At the r2SCAN+U+rVV10 level, NiV<sub>2</sub>F<sub>12</sub> (space group P2<sub>1</sub>, monoclinic) shows a volume of 11.8 Å³ per atom. At the r2SCANh level, Cd<sub>3</sub>I<sub>5</sub> (space group C2/m, monoclinic) shows a calculated least direct gap of 2.93 eV, a density of 5.02 g/cm³ and an energy above competing phases of 11 meV/atom. At the r2SCAN level, SrLa<sub>3</sub>Sc<sub>2</sub>Ir<sub>2</sub>O<sub>12</sub> (space group P1, triclinic) shows a density of 7.56 g/cm³, an energy above competing phases of 13 meV/atom, a cohesive energy of 6.45 eV/atom and a states at Fermi level of 0.25 per eV per atom. At the r2SCAN level, Ta2Se (space group C2/m) shows a net moment of 0.00 μB per atom.